compound & space group & method & result \\
\hline
GaFe$_{2}$Y$_{2}$ & Immm & DFT (LDA) & DOS near E$_{F}$ (about ±0.2 eV) 1.032 states/eV per atom; spin polarization P close to the Fermi level -18.92 %; maximum site-projected spin moment 1.201 μB \\
W$_{2}$Nb$_{3}$TaC$_{3}$ & P3m1 & r²SCAN+rVV10+SOC & DOS near E$_{F}$ (about ±0.2 eV) 0.359 states/eV per atom \\
Zn$_{3}$NiMg$_{4}$ & P4/mmm & DFT (LDA) & DOS near E$_{F}$ (about ±0.2 eV) 0.351 states/eV per atom \\
AlYLaAg & F$\bar{4}$3m & DFT-PBEsol & DOS near E$_{F}$ (about ±0.2 eV) 1.095 states/eV per atom; mean carrier speed at the Fermi energy 1.992 10⁵ m/s; polycrystalline shear modulus in the Voigt-Reuss-Hill approximation 20.77 GPa; Young's modulus E in the Hill approximation 55.98 GPa; elastic tensor component C$_{11}$ 75.66 GPa; elastic tensor component C$_{12}$ 54.01 GPa \\